First-principles data

Formula & Space group & Case & Functional & Remark & Smallest-magnitude principal value of the ⁶⁹Ga hyperfine tensor [MHz] & ⁶⁹Ga principal hyperfine coupling constant (second largest in magnitude) [MHz] & ⁶⁹Ga A-tensor eigenvalue of largest magnitude [MHz] \\
\hline
wurtzite GaN & P63mc & Al on Ga's site next to Fe on Ga's site, charge 0, spin 5/2, about C1 symmetry, nucleus: Ga with 4 N at 1.94 to 1.95 Å, 3.2 Å from the atom with the most spin, mean of 2 alike & hybrid DFT (HSE06) & the isotropic part lacks core polarization & 5.08 & 5.87 & 8.30 \\